First-principles data

compound	case	functional	remark	E_a for desorption of the gaseous product (Arrhenius, 250 °C) [eV]	log10 of the first-order rate constant for desorption of the gaseous product in s⁻¹ at 250 °C
methylated amorphous SiO2 (a model of SiOCH), with 2.8 Si-CH3 and 1.4 OH per nm²	reaction [C8H18O3P]* + Ru(tmm)(CO)3 → [C8H18O3P]Ru(tmm)(CO)2* + CO (Ru(tmm)(CO)3 = tricarbonyl(trimethylenemethane)ruthenium) at a full inhibitor layer of octylphosphonic acid (bound by OctPO3H2 + OH* → PC8H18O3* + H2O; 0.7 per nm²), 1.45 nm² cell, gas at 10 Pa	transition-state theory on optB88-vdW//r2SCAN+rVV10	not checked against measurements; one patch of a glass that a learned potential made; the separated products may be too high; the slab may have a lower form; with estimated vibrations	0.29	11.2
hydroxylated monoclinic HfO2(-111), with 2.3 terminal OH and 2.3 bridging OH per nm²	reaction O-H* + MoO2Cl2 → O-MoO2Cl* + HCl, 1.31 nm² cell, gas at 10 Pa	transition-state theory on ωB97M-V//r2SCAN+rVV10	not checked against measurements; with estimated vibrations	0.25	12.6
(0001) surface of β-Si3N4 with 6.0 OH and 6.0 NH groups per square nanometre	reaction OH* + BuSH → SBu* + H2O (BuSH = butanethiol), at a gas pressure of 10 Pa, in a 1.50 nm² simulation cell	transition-state theory on optB88-vdW//r2SCAN+rVV10	not checked against measurements; the slab has a lower form	0.39	12.3
a-Al2O3 (7.2 OH/nm²)	reaction OH* + Si(nBu)(OH)3 → C4H11O3Si* + H2O (Si(nBu)(OH)3 = butyltrihydroxysilane), at a gas pressure of 10 Pa, in a 1.11 nm² simulation cell	transition-state theory on rev-vdW-DF2//r2SCAN+rVV10	not checked against measurements; one patch of a glass that a learned potential made; the slab has a lower form; with estimated vibrations	0.85	8.0